| compound | space group | system | theory | result |
|---|---|---|---|---|
| rhombohedral Bi2CuFeO6 | No. 146 | - | Boltzmann equation in r²SCAN+U | relative contribution of phonon coherences to the lattice thermal conductivity at 300 K (BTE, r2SCAN+U) 13.49 %; average phonon linewidth-to-frequency ratio at 300 K from the Boltzmann transport equation with r2SCAN+U 4.42 % |
| wolframite-type ScTaO4 | P2/c | temperature: 300 | DFT-r2SCAN | κ_L along c at 300 K (r2SCAN-BTE) 11.85 W/(m K); r2SCAN isotope effect P = (κ_pure − κ_nat)/κ_nat on the lattice thermal conductivity at 300 K 0.05 % |
| orthorhombic Pb3SiO8 | No. 71 | - | DFT-r2SCAN | net magnetization 0.00 μ_B/atom |
| beta-Ag3VO4 | - | - | DFT-HSE06 | calculated E_g 1.99 eV |